Calculated properties

* C4H8I4Sn (P-421c), +1.5% equibiaxial strain in (110): LDA computed energy gap 2.9 eV
* Nb5Mn (P4/mmm), -1% uniaxial strain along [100]: PET-OMat-S (machine-learned potential) volume 17 Å3/atom
* CaAgZnSi2 (C2): AM05 average DOS within approximately ±0.4 eV of the Fermi level 0.215 states/eV per atom
* FeCo4Ni8 (C2/m), at 2 GPa: PBEsol volume 10 Å3/atom
* UIr2 (Fd-3m): SevenNet-l3i5 (machine-learned potential) E_f -0.6 eV atom⁻¹
* SrRuFeP2 (I-4m2): WC volume 17 Å3/atom
* ordered Mg0.4Hg0.6Te (I-4m2): r2SCAN volume 35 Å3/atom
* Ga5AlN3As3 (P3m1): HSE06 computed energy gap 0.0 eV